First-principles data

Task: estimate the r2SCAN+D3(BJ) result for a (001)-oriented surface of La2SnO (space group P4/nmm, No. 129) (9.2 Å thick layer) (remark: doubtful).
Answer: work function Φ 3.22 eV

Task: estimate the LDA result for a (11-20)-oriented surface of HfCu2 (space group P6/mmm, No. 191) (12.7 Å thick layer).
Answer: work function Φ 4.52 eV

Q: What does vdW-DF2 give for the (100) surface of Sc3CAs (space group Cmcm) (3.5 Å film)?
A: The work function Φ is 2.25 eV.

Q: What does r2SCAN give for the (10-11) surface of Ti3Al (space group P63/mmc) (16.8 Å film)?
A: The work function Φ is 3.98 eV.